DFT results

Within r2SCAN+rVV10, hydrogen azide (N₃H) in Cc, No. 9 is found to have a conduction-band effective mass of 4.80 mₑ. Within r2SCAN+rVV10, ordered Ac₂Se₀.₅S₂.₅ in Immm, No. 71 is found to have a conduction-band effective mass of 0.49 mₑ. Within r2SCAN+U+rVV10, Cs₄FeSbCl₁₂ in P4/mmm, No. 123 is found to have a conduction-band effective mass of 1.60 mₑ. Within DFT-r2SCAN, SrAg₂ZnF₆ in P2₁/c, No. 14 is found to have a conduction-band effective mass of 0.50 mₑ. Within DFT-r2SCAN, K4PbNp3O12 in Im-3m is found to have a conduction-band effective mass of 2.90 mₑ. Within DFT-r2SCAN, CaPdNpO₆ in P3̄1c, No. 163 is found to have a conduction-band effective mass of 5.50 mₑ. C11H8BrN3O in P-1 was studied in r2SCAN+rVV10, where its conduction-band effective mass equals 6.10 mₑ. Within r2SCAN+rVV10, UHBrCl in R3m, No. 160 is found to have a conduction-band effective mass of 16.00 mₑ. Within r2SCAN+rVV10, Na₂HgI₄ in Fd3̄m, No. 227 is found to have a conduction-band effective mass of 0.25 mₑ. CaCr(PO₄)₂ in P3̄, No. 147 was studied in r2SCAN+U, where its conduction-band effective mass equals 2.40 mₑ. PbCrF₄ in I4/mcm, No. 140 was studied in r2SCAN+U, where its conduction-band effective mass equals 0.63 mₑ. Within DFT-r2SCAN, Ba₆Y₂W₃O₁₈ in R3̄m, No. 166 is found to have a conduction-band effective mass of 1.80 mₑ. RbLi₂Ga₂(BO₃)₃ in P2/c, No. 13 was studied in DFT-r2SCAN, where its conduction-band effective mass equals 0.53 mₑ. RbLiBaCl₄ in P2₁/m, No. 11 was studied in r2SCAN+rVV10, where its conduction-band effective mass equals 0.49 mₑ. Rb₂KInSb₂ in Ibam, No. 72 was studied in r2SCAN+rVV10, where its conduction-band effective mass equals 0.52 mₑ. Within r2SCAN+rVV10, sodium hexabromorhenate(IV) (Na₂ReBr₆) in R3̄, No. 148 is found to have a conduction-band effective mass of 4.30 mₑ. CaMoO₃ in P2₁/c, No. 14 was studied in r2SCAN+U, where its conduction-band effective mass equals 2.40 mₑ. Within r2SCAN+rVV10, Ti(SO4)2·2H2O in P21/c is found to have a conduction-band effective mass of 9.50 mₑ. Within DFT-r2SCAN, K3YbV2O8 in P-3m1 is found to have a conduction-band effective mass of 48.00 mₑ. Within DFT-r2SCAN, K₂CdPdO₄ in P2/m, No. 10 is found to have a conduction-band effective mass of 3.60 mₑ. CsBaSb in P4/nmm, No. 129 was studied in r2SCAN+rVV10, where its conduction-band effective mass equals 0.80 mₑ. Within DFT-r2SCAN, Rb₄BeO₃ in P1̄, No. 2 is found to have a conduction-band effective mass of 0.47 mₑ. KAgPS₃ in C2/m, No. 12 was studied in r2SCAN+rVV10, where its conduction-band effective mass equals 0.39 mₑ. Within r2SCAN+U, RbNa₂MoF₆ in Pnnm, No. 58 is found to have a conduction-band effective mass of 0.61 mₑ.